| compound | symmetry | system | functional | remark | result |
|---|---|---|---|---|---|
| OH-bearing amorphous SiO$_2$ in reconstructed form, with OH exchanged for Cl at 0.7 per nm² | - | recoil ejection of Cl from the surface, Cl recoil perpendicular to and away from the surface, site 0.81 Å below the outermost atom, 1 Cl–Si surface bond, cell area 1.45 nm², 0 K | r2SCAN molecular dynamics | not checked against measurements; a learned potential made the glass | outward kinetic energy left to the Cl once it has escaped (estimated after a recoil of 6.207 eV) 0.01 eV; outward kinetic energy left to the Cl once it has escaped (estimated after a recoil of 6.548 eV) 0.33 eV; outward kinetic energy left to the Cl once it has escaped (estimated after a recoil of 7.335 eV) 1.23 eV |
| cristobalite-like GeSe2 | I-42d | interstitial Au | r2SCAN+rVV10 | a lower state may be missing | unpaired electrons (charge +1) 0.0; unpaired electrons (charge 0) 1 |
| amorphous-phase ZrSiO$_4$ | - | one triplet O2 molecule, deepest energy well in a single cell, centered 2.66 Å from the closest atom of the undisturbed matrix, with a closest O–O contact of 2.78 Å | r2SCAN on r2SCAN+rVV10 geometries | not checked against measurements; a learned potential made the glass; bonds of the glass change; the search can miss sites where the gas takes an electron or reacts | solution energy (from the free gas, negative if bound) 0.11 eV |
| amorphous HfO2 between Pt(111) electrodes | - | O atom (bonded to 3 Hf at 2.00 to 2.15 Å; 2.8 Å from the defect's centre; 3.1 Å into the amorphous HfO2 from the electrode's outer plane) at interstitial N (0.9 Å outside the electrode's outer plane) in a stack | PBEsol ΔSCF on r2SCAN geometries | atoms' shifts narrowly missed their lab check; one small model of the interface; the stack has a lower, rebuilt form; the shift's zero is unsure by a few tenths of an eV | core-level O 1s binding-energy shift (relative to the mean line 3 to 5.5 Å from the metal in the amorphous HfO2 without the defect) -0.32 eV; initial-state part of the O 1s shift (relative to the mean line 3 to 5.5 Å from the metal in the amorphous HfO2 without the defect) -0.17 eV; final-state (screening) part of the O 1s shift (relative to the mean line 3 to 5.5 Å from the metal in the amorphous HfO2 without the defect) -0.15 eV |
| HfZrO4 | Cmmm | Rh on Zr's site, in the growth that favours it most, with chemical potentials relative to the elements of -0.32 eV for Rh and -8.68 eV for Zr | r2SCAN with HSE06 band edges | an unsure finite-size correction; the host itself is unstable; the chemical potentials are unsure; not checked against measurements | formation energy with Fermi level at valence band top (charge -5) 20.70 eV |
| VOCl$_3$ + SiH$_3$N(CH$_3$)$_2$ → VO(N(CH$_3$)$_2$)Cl$_2$ + SiH$_3$Cl (ligand exchange, gas phase) | - | - | PW6B95-D3(BJ)//ωB97X-D3(BJ) | not checked against measurements | activation enthalpy at 298 K (from separated reactants, singlet path) 15.2 kJ/mol |
| polar orthorhombic (Pca21) ZrO2 with Ge on 3.12% of the cation sites and Ce on 3.12% of the cation sites | - | stress-free, one quasi-random Zr30GeCeO64 cell | r2SCAN | - | mean static permittivity (at fixed strain) 26.9; static permittivity along the long axis a (at fixed strain) 21.9; static permittivity along b (at fixed strain) 29.1; static permittivity along the polar axis c (at fixed strain) 29.7 |
| WOCl4 adsorbed on Si-terminated tetragonal WSi2(112) precovered with 3.2 N(CH3)2 per nm² | - | 1.24 nm² cell | optB88-vdW//rev-vdW-DF2 | the same calculation in rev-vdW-DF2 missed its lab check on clean surfaces; an adsorbed state may be short-lived | change in adsorption energy from the clean surface (positive if weaker) 0.03 eV |